Relaxed structures from a DFT study of an O vacancy near the interface of orthorhombic HfO2(100) on amorphous Al2O3

They can include metastable forms and reference structures, such as a clean host or a free molecule. Learned potentials proposed many of the starting structures, and made any amorphous part.

A periodic cell (Al54Hf50O180), relaxed in r2SCAN:
284
Lattice="11.2608 0 0 0.0512 11.2991 0 0 0 24.4026" pbc="T T T"
O 7.093 3.957 0.021
O 6.185 1.586 0.091
O 3.604 8.174 0.096
O 7.428 8.743 0.14
O 4.501 10.74 0.082
O 1.391 3.428 0.169
O 4.67 4.479 0.233
O 8.579 6.133 0.156
O 10.044 10.076 0.363
O 8.968 2.199 0.507
O 11.087 6.483 0.529
O 1.831 10.977 0.526
Hf 6.415 11.042 0.928
Hf 4.125 6.385 1.045
Hf 1.896 1.683 1.129
Hf 8.822 4.263 1.133
Hf 11.053 8.36 1.205
Hf 1.062 5.086 1.417
Hf 9.843 0.64 1.546
Hf 5.522 3.03 1.453
Hf 7.508 7.217 1.495
Hf 3.248 9.708 1.458
O 3.764 1.805 1.811
O 8.153 10.913 1.969
O 10.594 4.041 2.076
O 1.54 8.556 2.058
O 5.901 6.156 2.218
O 9.425 7.917 2.394
O 0.435 1.152 2.487
O 7.3 3.409 2.541
O 2.806 5.631 2.513
O 5.096 10.177 2.451
O 6.049 1.207 2.682
O 3.86 7.968 2.71
O 1.63 3.388 2.764
O 8.337 5.661 2.775
O 10.565 10.226 2.827
O 0.402 6.353 3.133
O 7.095 8.513 3.126
O 2.661 10.875 3.142
O 9.377 1.755 3.231
O 4.881 3.921 3.227
Hf 4.342 0.639 3.707
Hf 8.794 9.63 3.688
Hf 11.111 2.892 3.766
Hf 6.578 5.112 3.841
Hf 2.119 7.403 3.77
Hf 7.529 1.833 4.064
Hf 3.066 4.072 4.102
Hf 9.849 6.343 4.064
Hf 5.316 8.619 4.08
Hf 0.815 10.856 4.093
O 3.16 2.002 4.618
O 0.944 8.812 4.643
O 7.689 11.059 4.621
O 9.956 4.309 4.661
O 5.423 6.571 4.691
O 0.147 1.29 5.116
O 2.403 5.816 5.115
O 9.179 8.081 5.069
O 4.672 10.363 5.102
O 6.905 3.532 5.172
O 5.772 1.296 5.343
O 1.298 3.539 5.381
O 8.054 5.81 5.357
O 3.539 8.092 5.354
O 10.317 10.333 5.396
O 8.784 2.018 5.834
O 4.305 4.274 5.849
O 11.06 6.544 5.822
O 6.575 8.817 5.817
O 2.067 11.043 5.843
Hf 1.938 1.785 6.385
Hf 8.702 4.071 6.394
Hf 4.204 6.339 6.388
Hf 10.958 8.599 6.376
Hf 6.48 10.86 6.369
Hf 9.935 0.611 6.708
Hf 5.468 2.858 6.732
Hf 0.954 5.121 6.713
Hf 7.728 7.388 6.702
Hf 3.246 9.653 6.728
O 6.045 6.215 7.247
O 3.76 1.685 7.285
O 10.525 3.948 7.291
O 1.522 8.527 7.281
O 8.279 10.756 7.293
O 0.463 1.104 7.72
O 2.729 5.634 7.697
O 9.498 7.916 7.742
O 7.242 3.393 7.756
O 5.043 10.156 7.777
O 6.125 1.13 8.002
O 1.605 3.362 8.024
O 8.416 5.636 7.965
O 3.888 7.907 7.97
O 10.616 10.148 7.992
O 9.37 1.731 8.485
O 4.889 3.943 8.488
O 0.384 6.242 8.455
O 7.154 8.458 8.46
O 2.691 10.736 8.5
Hf 4.373 0.564 9.022
Hf 11.063 2.839 9.024
Hf 6.597 5.124 8.994
Hf 2.116 7.346 8.983
Hf 8.825 9.665 9.045
Hf 3.083 3.986 9.347
Hf 9.841 6.352 9.337
Hf 0.823 10.76 9.281
Hf 7.567 1.829 9.407
Hf 5.364 8.533 9.384
O 5.336 6.486 9.813
O 3.171 1.938 9.909
O 0.921 8.744 9.899
O 7.673 11.095 9.949
O 10.008 4.318 9.979
O 2.421 5.71 10.221
O 0.175 1.182 10.285
O 6.952 3.563 10.353
O 9.248 8.079 10.39
O 8.013 5.845 10.52
O 4.712 10.294 10.483
O 3.496 8.024 10.631
O 10.256 10.374 10.591
O 5.701 1.322 10.676
O 1.288 3.452 10.693
O 6.71 8.833 11.013
O 8.822 2.005 11.16
O 4.313 4.213 11.213
O 11.049 6.567 11.183
O 2.078 10.865 11.175
Hf 1.865 1.544 11.491
Hf 8.581 4.135 11.632
Hf 4.072 6.25 11.6
Hf 11.002 8.698 11.62
Hf 6.481 10.807 11.675
Hf 0.786 5.013 11.888
Hf 7.833 7.373 11.941
Hf 9.962 0.595 12.14
Hf 3.372 9.505 12.087
Hf 5.321 2.727 12.18
O 5.874 6.753 12.334
O 10.388 4.062 12.641
O 3.397 1.933 12.724
O 2.353 5.885 12.709
O 8.381 10.616 12.662
O 1.478 8.484 12.761
O 0.399 1.601 12.906
O 7.081 3.385 12.955
O 8.304 5.671 13.082
O 9.63 8.04 13.089
O 11.043 10.293 13.076
O 6.101 0.925 13.168
O 5.179 9.788 13.162
O 3.797 7.677 13.393
O 7.344 8.206 13.813
O 9.39 1.908 13.898
Al 10.926 2.924 13.93
O 1.356 3.847 13.858
Al 5.598 7.726 13.879
O 2.835 10.4 13.871
Al 2.094 7.124 14.017
Al 8.631 9.462 14.047
Al 2.867 2.854 14.149
O 4.399 3.74 14.114
Al 1.167 9.872 14.163
Al 7.892 2.694 14.341
O 0.307 6.317 14.425
Al 7.661 5.682 14.727
Al 10.132 7.307 14.697
Al 6.36 0.326 14.795
O 5.908 6.028 14.788
Al 4.182 9.912 14.973
Al 4.455 5.111 15.179
O 7.732 10.501 15.229
O 2.748 5.779 15.33
O 1.566 8.382 15.267
O 8.082 4.093 15.417
Al 0.966 4.915 15.374
O 9.995 9 15.355
O 6.945 1.805 15.473
O 2.261 2.117 15.532
O 5.217 8.471 15.464
O 10.777 3.806 15.576
O 0.742 10.94 15.596
O 8.882 6.563 15.709
O 5.027 11.29 15.764
Al 1.595 0.905 16.496
O 3.203 9.923 16.5
Al 10.943 9.926 16.552
Al 9.357 3.922 16.668
O 4.409 4.831 16.933
Al 2.191 8.617 16.922
Al 8.134 10.247 16.933
Al 6.064 8.086 16.974
Al 7.283 1.973 17.164
O 1.148 5.217 17.196
O 9.026 2.28 17.306
O 7.8 8.568 17.287
Al 2.903 5.644 17.441
O 6.607 6.4 17.417
O 9.732 10.826 17.403
Al 4.318 10.973 17.451
Al 8.52 6.844 17.624
O 7.203 0.28 17.718
O 3.092 7.367 17.732
O 2.79 0.695 17.813
O 0.416 1.31 17.781
O 0.716 9.183 17.797
O 6.398 3.176 17.93
Al 5.887 4.814 17.908
O 5.324 9.394 17.882
O 8.994 5.054 17.974
O 10.279 7.165 18.214
Al 9.997 1.125 18.305
Al 0.202 5.859 18.559
O 4.979 0.257 19.027
Al 1.652 1.115 19.15
O 3.09 5.351 19.271
Al 11.289 8.332 19.269
Al 6.804 0.149 19.429
O 1.21 7.012 19.449
Al 5.002 9.231 19.578
O 1.687 2.856 19.737
O 5.771 4.908 19.674
O 7.941 6.785 19.703
Al 3.052 7.241 19.722
O 10.175 2.211 19.77
O 10.827 4.792 19.8
O 4.979 7.482 19.829
O 3.22 9.202 19.815
O 8.873 0.243 19.855
Al 9.007 5.147 19.956
O 9.775 8.899 20.121
O 0.599 11.249 20.066
Al 3.072 3.893 20.22
O 4.401 2.762 20.287
O 8.057 3.738 20.314
Al 6.264 6.428 20.317
O 6.451 9.99 20.325
Al 4.11 0.998 20.381
O 6.857 1.619 20.358
Al 0.109 3.256 20.416
Al 6.211 3.322 20.439
Al 8.599 2.033 20.613
Al 2.07 10.261 20.704
Al 10.249 10.573 20.652
O 0.805 8.968 20.935
Al 8.851 7.692 21.123
O 9.268 6.003 21.573
O 3.012 7.196 21.771
O 4.915 0.32 21.887
O 2.539 4.321 21.914
O 7.705 8.69 22.045
O 0.234 2.804 22.121
O 6.358 6.251 22.059
Al 6.272 10.316 22.064
O 6.155 3.501 22.255
O 8.716 2.087 22.39
O 0.465 6.36 22.423
Al 0.277 8.117 22.377
O 2.744 10.135 22.39
O 10.236 10.581 22.395
O 5.252 8.904 22.504
Al 2.127 5.92 22.623
Al 3.553 8.571 22.776
Al 1.808 3.024 22.907
O 9.834 8.003 22.899
Al 3.638 0.181 23.117
Al 6.527 7.785 23.088
Al 7.232 2.485 23.34
Al 10.017 6.024 23.288
O 7.394 10.883 23.337
O 2.736 1.641 23.39
Al 10.156 2.5 23.411
Al 6.008 4.969 23.374
Al 8.801 9.588 23.378
O 10.006 4.25 23.779
O 0.829 8.94 23.8
Al 0.27 10.681 23.784
O 11.132 1.133 24.213
O 5.882 6.687 24.314
O 2.417 5.847 24.35

A periodic cell (Al54Hf50O180, charge +2), relaxed in HSE06:
284
Lattice="11.2608 0 0 0.0512 11.2991 0 0 0 24.4026" pbc="T T T"
O 2.11 0.019 0.081
O 3.665 8.127 0.069
O 4.588 10.625 0.096
O 6.269 1.549 0.171
O 1.646 3.286 0.162
O 4.737 4.447 0.219
O 8.628 6.131 0.168
O 7.465 8.737 0.162
O 8.932 2.211 0.429
O 10.136 10.173 0.393
O 11.178 6.419 0.554
Hf 4.18 6.343 1.022
Hf 6.454 10.999 0.968
Hf 8.879 4.295 1.143
Hf 11.034 8.333 1.101
Hf 1.941 1.684 1.356
Hf 1.13 5.032 1.398
Hf 5.582 3.02 1.489
Hf 7.551 7.223 1.519
Hf 3.317 9.652 1.458
Hf 9.84 0.663 1.575
O 3.853 1.834 1.802
O 10.668 3.949 2.009
O 1.521 8.631 2.003
O 8.179 10.913 1.984
O 5.929 6.188 2.226
O 9.485 7.936 2.389
O 0.419 1.133 2.53
O 7.338 3.434 2.542
O 2.844 5.616 2.478
O 5.098 10.165 2.481
O 6.079 1.201 2.727
O 3.849 7.985 2.688
O 1.662 3.363 2.788
O 8.386 5.67 2.768
O 10.531 10.298 2.866
O 2.624 11.016 2.943
O 0.444 6.294 3.12
O 7.122 8.523 3.119
O 9.376 1.805 3.221
O 4.919 3.944 3.224
Hf 4.373 0.633 3.726
Hf 2.106 7.395 3.748
Hf 8.81 9.639 3.72
Hf 11.109 2.902 3.805
Hf 6.612 5.122 3.85
Hf 7.55 1.841 4.104
Hf 3.108 4.08 4.126
Hf 9.89 6.361 4.08
Hf 5.338 8.598 4.1
Hf 0.811 10.849 4.106
O 3.195 2.011 4.61
O 0.96 8.811 4.62
O 7.73 11.08 4.649
O 9.978 4.331 4.65
O 5.444 6.572 4.695
O 0.159 1.293 5.116
O 2.431 5.827 5.094
O 9.204 8.088 5.074
O 4.682 10.357 5.087
O 6.916 3.544 5.176
O 8.083 5.82 5.35
O 3.557 8.093 5.34
O 5.79 1.293 5.363
O 1.324 3.541 5.382
O 10.358 10.333 5.42
O 8.815 2.042 5.832
O 4.318 4.281 5.848
O 11.093 6.556 5.809
O 6.595 8.828 5.803
O 2.115 11.053 5.783
Hf 1.946 1.783 6.387
Hf 8.703 4.081 6.41
Hf 4.206 6.346 6.393
Hf 10.961 8.596 6.398
Hf 6.485 10.86 6.389
Hf 9.934 0.611 6.727
Hf 0.961 5.118 6.722
Hf 7.728 7.386 6.716
Hf 3.251 9.649 6.731
Hf 5.469 2.857 6.752
O 6.051 6.223 7.247
O 3.761 1.699 7.293
O 10.531 3.965 7.29
O 1.528 8.55 7.28
O 8.278 10.776 7.311
O 0.466 1.104 7.704
O 2.726 5.648 7.685
O 9.495 7.919 7.741
O 7.242 3.4 7.752
O 5.037 10.164 7.773
O 6.116 1.137 8.019
O 1.604 3.369 8.023
O 8.411 5.642 7.965
O 3.887 7.914 7.963
O 10.604 10.152 8.004
O 0.383 6.255 8.441
O 9.37 1.744 8.482
O 4.887 3.951 8.486
O 7.147 8.473 8.45
O 2.685 10.751 8.477
Hf 4.365 0.562 9.032
Hf 11.063 2.84 9.024
Hf 6.595 5.121 8.999
Hf 2.111 7.345 8.981
Hf 8.815 9.665 9.06
Hf 9.842 6.342 9.346
Hf 0.824 10.75 9.283
Hf 7.569 1.819 9.421
Hf 3.084 3.972 9.358
Hf 5.362 8.527 9.392
O 5.336 6.489 9.811
O 3.166 1.935 9.923
O 0.913 8.744 9.898
O 10.014 4.317 9.989
O 7.672 11.097 9.976
O 2.427 5.707 10.211
O 0.179 1.178 10.26
O 6.963 3.559 10.341
O 9.24 8.071 10.385
O 8.014 5.839 10.526
O 4.706 10.288 10.485
O 3.49 8.023 10.621
O 10.239 10.376 10.598
O 5.696 1.315 10.696
O 1.283 3.449 10.692
O 6.718 8.845 11.011
O 8.816 2.001 11.169
O 4.311 4.21 11.213
O 11.046 6.564 11.17
O 2.07 10.863 11.165
Hf 1.83 1.538 11.488
Hf 8.561 4.119 11.639
Hf 4.054 6.246 11.59
Hf 10.977 8.691 11.611
Hf 6.461 10.804 11.691
Hf 0.759 5.003 11.885
Hf 7.814 7.364 11.942
Hf 3.346 9.495 12.081
Hf 9.923 0.573 12.16
Hf 5.281 2.711 12.198
O 5.852 6.777 12.32
O 10.367 4.066 12.646
O 3.36 1.921 12.724
O 2.336 5.859 12.708
O 8.348 10.619 12.718
O 1.455 8.47 12.753
O 0.348 1.599 12.895
O 7.047 3.375 12.965
O 8.276 5.658 13.087
O 9.594 8.031 13.068
O 11.031 10.279 13.057
O 6.068 0.92 13.201
O 5.153 9.768 13.161
O 3.764 7.662 13.372
O 7.321 8.18 13.842
O 9.342 1.921 13.923
Al 10.883 2.918 13.925
O 1.319 3.833 13.868
Al 5.559 7.75 13.852
O 2.804 10.38 13.872
Al 2.064 7.116 13.991
Al 2.824 2.834 14.144
O 4.361 3.71 14.101
Al 8.563 9.458 14.095
Al 1.136 9.838 14.143
Al 7.836 2.689 14.362
O 0.283 6.312 14.407
Al 7.621 5.687 14.717
Al 10.102 7.297 14.654
Al 6.3 0.328 14.828
O 5.868 6.024 14.751
Al 4.133 9.906 14.982
Al 4.426 5.105 15.115
O 2.722 5.753 15.329
O 1.539 8.361 15.25
O 9.946 8.983 15.328
O 7.646 10.492 15.295
Al 0.918 4.907 15.353
O 5.157 8.465 15.447
O 6.885 1.812 15.525
O 2.214 2.074 15.507
O 8 4.092 15.461
O 10.73 3.807 15.575
O 0.685 10.906 15.567
O 8.886 6.531 15.695
O 4.961 11.288 15.789
Al 1.581 0.83 16.437
O 3.117 9.948 16.51
Al 10.84 9.948 16.518
Al 9.325 3.924 16.664
O 4.415 4.8 16.871
Al 6.07 8.095 16.915
Al 2.123 8.617 16.902
Al 8.019 10.269 17.017
Al 7.262 1.963 17.2
O 1.131 5.197 17.181
O 8.979 2.291 17.34
Al 2.893 5.64 17.332
O 6.628 6.405 17.304
O 7.805 8.554 17.281
O 9.637 10.862 17.363
Al 4.238 10.946 17.471
Al 8.514 6.824 17.554
O 0.364 1.244 17.735
O 3.066 7.357 17.655
O 7.088 0.312 17.839
O 2.766 0.762 17.794
Al 5.893 4.877 17.797
O 0.626 9.195 17.765
O 5.348 9.382 17.834
O 8.969 5.04 17.991
O 6.392 3.182 18.053
O 10.256 7.105 18.23
Al 9.96 1.125 18.325
Al 0.246 5.853 18.561
Al 1.607 1.244 18.994
O 3.101 5.367 19.184
Al 11.234 8.298 19.195
O 4.72 11.28 19.174
O 1.219 7.061 19.418
Al 6.367 0.213 19.453
Al 4.958 9.359 19.539
O 5.793 4.988 19.552
O 7.885 6.79 19.646
Al 3.078 7.25 19.6
O 3.14 9.149 19.648
O 10.255 2.369 19.7
O 1.793 2.846 19.751
O 4.973 7.565 19.827
O 9.251 0.314 19.889
Al 6.367 3.337 19.95
O 10.892 4.85 19.856
Al 9.06 5.189 19.95
O 9.774 8.959 20.039
O 1.006 0.068 20.197
Al 3.154 3.947 20.173
O 6.934 1.627 20.277
O 8.094 3.776 20.336
Al 6.217 6.463 20.307
O 4.549 2.897 20.364
Al 0.204 3.308 20.442
O 6.489 10.022 20.371
Al 8.712 2.023 20.601
Al 2.102 10.027 20.698
Al 10.478 10.544 20.677
Al 8.774 7.758 20.871
O 0.676 9.033 20.932
O 9.346 6.212 21.539
O 3.045 7.257 21.741
O 2.562 4.417 21.839
Al 4.868 2.077 21.892
O 6.392 6.155 22.032
O 0.371 2.801 22.136
O 7.886 8.634 22.093
Al 6.38 10.312 22.124
O 5.133 0.373 22.164
O 2.991 10.115 22.205
O 8.84 2.102 22.362
O 6.112 3.221 22.398
O 0.498 6.489 22.441
O 10.365 10.557 22.406
Al 0.279 8.232 22.482
O 5.413 8.852 22.52
Al 2.151 6.002 22.592
O 3.262 1.868 22.745
Al 3.715 8.545 22.758
Al 1.972 3.07 22.861
Al 6.662 7.716 23.094
Al 3.59 0.131 23.241
Al 10.074 6.093 23.323
Al 10.263 2.543 23.397
Al 6.063 4.913 23.393
O 9.997 8.059 23.383
O 7.532 10.875 23.379
Al 7.485 2.381 23.536
Al 8.874 9.575 23.465
O 10.096 4.285 23.754
O 1.017 9.12 23.792
Al 0.315 10.793 23.77
O 11.149 1.192 24.285
O 2.466 5.791 24.305
O 5.961 6.634 24.297
O 7.191 3.965 24.397

A periodic cell (Al54Hf50O180, charge +1, net moment 1 μB), relaxed in HSE06:
284
Lattice="11.2608 0 0 0.0512 11.2991 0 0 0 24.4026" pbc="T T T"
O 6.17 1.598 0.087
O 7.084 3.962 0.065
O 3.608 8.157 0.111
O 7.511 8.653 0.101
O 4.498 10.725 0.085
O 1.385 3.403 0.15
O 4.675 4.478 0.222
O 8.595 6.092 0.155
O 10.062 10.036 0.372
O 8.913 2.176 0.464
O 11.091 6.46 0.512
O 1.839 10.97 0.497
Hf 6.394 11.084 0.955
Hf 1.895 1.668 1.123
Hf 8.83 4.245 1.145
Hf 4.138 6.371 1.053
Hf 11.065 8.317 1.222
Hf 1.073 5.068 1.414
Hf 5.517 3.04 1.46
Hf 7.532 7.195 1.504
Hf 3.251 9.701 1.467
Hf 9.837 0.621 1.553
O 3.763 1.806 1.8
O 8.146 10.902 1.959
O 10.607 4.024 2.062
O 1.542 8.574 2.07
O 5.909 6.159 2.223
O 9.433 7.908 2.409
O 0.437 1.149 2.482
O 2.804 5.635 2.514
O 5.09 10.188 2.456
O 7.298 3.41 2.555
O 6.047 1.213 2.679
O 3.861 7.973 2.715
O 1.634 3.39 2.758
O 8.346 5.652 2.775
O 10.542 10.25 2.84
O 0.401 6.373 3.103
O 7.094 8.515 3.106
O 2.66 10.892 3.127
O 9.376 1.768 3.204
O 4.881 3.932 3.223
Hf 4.339 0.638 3.711
Hf 8.783 9.624 3.692
Hf 11.116 2.886 3.763
Hf 6.581 5.111 3.847
Hf 2.122 7.403 3.772
Hf 7.535 1.839 4.072
Hf 3.067 4.073 4.108
Hf 9.857 6.344 4.072
Hf 5.322 8.616 4.085
Hf 0.815 10.854 4.097
O 3.172 2.012 4.621
O 0.953 8.818 4.647
O 7.704 11.07 4.622
O 9.973 4.315 4.657
O 5.438 6.581 4.698
O 0.157 1.293 5.111
O 2.412 5.82 5.116
O 9.189 8.085 5.074
O 4.683 10.365 5.102
O 6.914 3.537 5.176
O 5.784 1.3 5.341
O 1.309 3.542 5.378
O 8.069 5.813 5.355
O 3.551 8.095 5.355
O 10.337 10.336 5.407
O 8.803 2.029 5.819
O 4.318 4.287 5.842
O 11.077 6.553 5.811
O 6.594 8.83 5.804
O 2.082 11.054 5.833
Hf 1.945 1.787 6.382
Hf 8.712 4.074 6.392
Hf 4.212 6.342 6.388
Hf 10.966 8.602 6.379
Hf 6.486 10.864 6.368
Hf 9.941 0.615 6.709
Hf 5.473 2.864 6.733
Hf 0.963 5.125 6.715
Hf 7.734 7.393 6.703
Hf 3.251 9.659 6.729
O 3.767 1.702 7.288
O 10.535 3.968 7.293
O 6.053 6.235 7.25
O 1.529 8.548 7.289
O 8.285 10.775 7.298
O 0.467 1.118 7.716
O 7.247 3.406 7.749
O 2.735 5.649 7.701
O 9.502 7.928 7.744
O 5.047 10.17 7.776
O 6.129 1.144 8.001
O 1.612 3.377 8.022
O 8.421 5.649 7.961
O 3.892 7.921 7.972
O 10.619 10.161 7.999
O 0.394 6.264 8.445
O 9.38 1.754 8.473
O 4.898 3.96 8.48
O 7.162 8.478 8.453
O 2.7 10.756 8.494
Hf 4.378 0.575 9.018
Hf 11.072 2.849 9.018
Hf 6.605 5.133 8.989
Hf 2.121 7.358 8.98
Hf 8.83 9.675 9.045
Hf 3.094 3.996 9.347
Hf 9.848 6.364 9.331
Hf 0.834 10.771 9.283
Hf 7.578 1.84 9.399
Hf 5.373 8.54 9.383
O 5.351 6.502 9.817
O 3.188 1.955 9.914
O 0.941 8.765 9.909
O 10.035 4.34 9.981
O 7.696 11.114 9.956
O 2.434 5.724 10.229
O 0.196 1.197 10.281
O 6.983 3.577 10.339
O 9.264 8.093 10.395
O 8.032 5.859 10.517
O 4.727 10.306 10.487
O 3.513 8.036 10.633
O 10.277 10.39 10.597
O 5.722 1.334 10.672
O 1.308 3.467 10.689
O 6.732 8.856 11.004
O 8.85 2.025 11.15
O 4.335 4.235 11.204
O 11.071 6.592 11.168
O 2.094 10.886 11.179
Hf 1.874 1.565 11.491
Hf 8.602 4.142 11.623
Hf 4.085 6.264 11.601
Hf 11.013 8.714 11.618
Hf 6.497 10.821 11.666
Hf 0.805 5.042 11.863
Hf 7.84 7.385 11.935
Hf 9.974 0.613 12.136
Hf 3.381 9.517 12.081
Hf 5.327 2.739 12.168
O 5.883 6.793 12.33
O 10.422 4.102 12.634
O 3.412 1.964 12.714
O 2.362 5.887 12.724
O 8.394 10.632 12.663
O 1.489 8.502 12.768
O 0.398 1.627 12.901
O 7.089 3.393 12.932
O 8.314 5.688 13.069
O 9.647 8.058 13.102
O 11.049 10.305 13.089
O 6.106 0.931 13.168
O 5.196 9.784 13.172
O 3.801 7.693 13.39
O 7.369 8.209 13.828
O 9.393 1.957 13.892
Al 10.93 2.96 13.92
O 1.383 3.824 13.928
Al 5.604 7.773 13.865
O 2.853 10.412 13.87
Al 2.107 7.14 14.018
Al 8.655 9.474 14.035
O 4.418 3.772 14.105
Al 2.909 2.854 14.164
Al 1.187 9.874 14.151
Al 7.884 2.721 14.329
O 0.327 6.347 14.438
Al 7.654 5.738 14.7
Al 10.143 7.321 14.704
Al 6.384 0.333 14.786
O 5.908 6.074 14.779
Al 4.202 9.93 14.961
Al 4.474 5.139 15.168
O 7.774 10.527 15.224
O 2.766 5.799 15.348
O 1.584 8.398 15.272
O 8.028 4.137 15.389
Al 0.975 4.94 15.372
O 9.992 9.011 15.387
O 6.96 1.812 15.47
O 2.446 2.014 15.535
O 5.226 8.497 15.465
O 10.758 3.87 15.56
O 0.771 10.929 15.602
O 8.906 6.555 15.719
O 5.076 11.274 15.785
Al 1.742 0.815 16.468
O 3.203 9.962 16.494
Al 9.32 4.029 16.601
Al 10.982 9.915 16.554
O 4.451 4.86 16.925
Al 2.216 8.624 16.921
Al 8.206 10.271 16.907
Al 6.1 8.118 16.951
Al 7.299 1.995 17.154
O 9.049 2.357 17.211
O 1.177 5.194 17.196
O 7.835 8.608 17.295
Al 2.928 5.645 17.416
O 6.628 6.446 17.405
O 9.803 10.883 17.422
Al 4.372 10.951 17.463
Al 8.52 6.862 17.644
O 7.311 0.304 17.744
O 0.53 1.363 17.698
O 3.089 7.365 17.744
O 0.723 9.153 17.805
O 2.84 0.638 17.889
O 6.424 3.195 17.929
Al 5.936 4.843 17.887
O 5.327 9.378 17.892
O 8.929 5.062 17.977
Al 10.109 1.255 18.07
O 10.296 7.104 18.236
Al 0.237 5.808 18.568
O 5.056 0.248 19.006
Al 1.662 1.109 19.103
O 3.104 5.322 19.258
Al 11.289 8.28 19.264
Al 6.935 0.05 19.447
O 1.216 6.966 19.465
Al 4.979 9.22 19.582
O 10.167 2.024 19.709
O 10.82 4.67 19.728
O 5.873 4.96 19.653
O 7.957 6.814 19.699
Al 3.054 7.206 19.715
O 1.707 2.773 19.79
O 3.201 9.201 19.781
Al 9.013 5.119 19.921
O 4.957 7.479 19.853
O 8.701 0.138 20.107
O 9.792 8.902 20.091
O 0.715 11.225 20.087
Al 3.052 3.888 20.235
O 4.463 2.877 20.324
O 8.122 3.644 20.273
Al 6.289 6.482 20.327
O 6.404 9.958 20.346
Al 4.74 1.17 20.447
O 6.703 1.597 20.357
Al 0.072 3.141 20.386
Al 6.297 3.425 20.458
Al 8.567 1.927 20.626
Al 2.036 10.117 20.731
Al 10.246 10.562 20.666
O 0.784 8.894 20.942
Al 8.88 7.685 21.119
O 9.296 5.973 21.526
O 3.009 7.184 21.782
O 2.505 4.303 21.91
O 4.989 0.292 21.958
O 7.719 8.702 22.024
O 0.203 2.743 22.095
O 6.405 6.246 22.059
Al 6.337 10.235 22.102
O 6.25 3.517 22.268
O 8.712 2.049 22.378
O 0.466 6.323 22.427
Al 0.277 8.074 22.405
O 2.79 10.112 22.351
O 10.298 10.551 22.402
O 5.283 8.861 22.539
Al 2.129 5.901 22.636
Al 3.586 8.54 22.797
Al 1.777 2.994 22.888
O 9.828 7.968 22.863
Al 3.647 0.165 23.116
Al 6.577 7.753 23.105
O 2.722 1.616 23.34
Al 10.018 5.979 23.277
Al 7.3 2.487 23.414
Al 10.146 2.465 23.406
Al 6.035 4.971 23.395
Al 8.82 9.555 23.403
O 7.415 10.842 23.392
O 9.994 4.211 23.764
O 0.84 8.911 23.808
Al 0.278 10.655 23.806
O 11.11 1.113 24.232
O 5.893 6.665 24.314
O 2.426 5.829 24.356
